{"compound": "4H-silicon carbide", "system": "S(C)–C(Si), 4H polytype, charge +1, spin 1/2, on the hexagonal site of C and the quasi-cubic site of Si, about Cs symmetry, nucleus: C with 4 Si at 1.88 to 1.90 Å, 4.38 Å from the atom with the most spin", "method": "PBEsol on HSE06 geometries", "isotropic ¹³C hyperfine coupling constant [MHz]": 18.7, "dipolar part of the ¹³C hyperfine interaction, (A∥ − A_iso)/2 [MHz]": 1.50, "N↑ − N↓ in the atom's Voronoi cell [electrons]": 0.016}
{"compound": "carbon", "space_group": "#227", "system": "V(C)–V(C), charge -1, spin 1/2, about Cs symmetry, nucleus: C with 4 C at 1.54 to 1.55 Å, 2.46 Å from the atom with the most spin, mean of 4 alike", "method": "HSE06", "remark": "may be spin-contaminated", "isotropic ¹³C hyperfine coupling constant [MHz]": 27.6, "dipolar part of the ¹³C hyperfine interaction, (A∥ − A_iso)/2 [MHz]": 3.54, "N↑ − N↓ in the atom's Voronoi cell [electrons]": 0.028, "l = 0 projected spin population in the atom's PAW sphere [electrons]": 0.004, "spin-up minus spin-down p occupation in the atom's PAW sphere [electrons]": 0.017}